DFT results

tetragonal SrY (P4/nmm) was studied in r²SCAN, where its maximum local spin magnetic moment μ_spin within a sphere equals 0.13 Bohr magnetons.

Within r²SCAN, triclinic Cu5O4(PO4)2 (P-1) is found to have a maximum local spin magnetic moment μ_spin within a sphere of 0.98 Bohr magnetons.

Within r²SCAN, hexagonal Zr5TiGa3 (P63/mcm) is found to have a maximum local spin magnetic moment μ_spin within a sphere of 1.20 Bohr magnetons and an energy by which the best altermagnetic configuration is favored over the best non-altermagnetic one of -2.5 meV per magnetic atom.

ScTiAs (I4/mmm) was studied in r²SCAN, where its maximum local spin magnetic moment μ_spin within a sphere equals 0.61 Bohr magnetons.